With GGA-PBEsol, we obtain for BaNbSbO6 in P312 a median optical transition energy E_med of 8.097 eV and a harmonic mean of the directional hole effective masses of 1.842 m_0.

With BLYP+D3(BJ), we obtain for In3AuO6 in P-1 (at 2 GPa) an electron effective mass m* of 0.21 m_0.

With GLLB-SC, we obtain for MgCdSe2 in P-6m2 a calculated min. direct gap of 1.231 eV.

Calculations on C22H8NiO6S12 in P2_1/c (at 3 GPa) with DD-RSH-CAM yield a calculated E_gap of 1.02 eV.

Calculations on SrAg3 in R-3m with HSE yield a cell volume per atom of 25.9 A^3/atom.

With r²SCAN+rVV10, we obtain for RhGe in Pnma (+2.25% shear strain between [010] and [001]) a density of states N(E) averaged over approximately E_F ± 0.2 eV of 0.442 states/eV per atom, an energy difference ΔE with respect to the unstrained lattice of 2.007 meV atom⁻¹ and a τ of 1.902 GPa.

Calculations on Cu3AgPb2S4Se2 in P1 (on the lattice of Cu3AgSn2S4Se2) with HSE yield a calculated E_gap of 0.00 eV.

Calculations on Ga4AlBAs4Sb2 in Cm with HSE yield a calculated E_gap of 1.14 eV.

Calculations on ordered BiSe1.75S0.25 in Cm (-2.4% uniaxial strain along [010], other dimensions held) with rev-vdW-DF2 yield an electron effective mass m* of 0.23 m_0.

With HSE, we obtain for ZrRuCoAl in F-43m (remark: doubtful: the cell isn't fully relaxed; without LO-TO splitting) a top zone-centre optical mode of 301 cm^-1.

With GGA-PBEsol, we obtain for RhPd5 in Cmmm a θ_D from elastic constants of 322.1 K.

Calculations on PdNi2CoIn2 in Cmmm (on the lattice of PdNi2AgIn2) with r²SCAN yield a density of states N(E) averaged over approximately E_F ± 0.2 eV of 0.657 states/eV per atom, a spin polarisation near the Fermi level of -37.97 % and a highest spin magnetic moment among all atomic sites of 2.425 μ_B.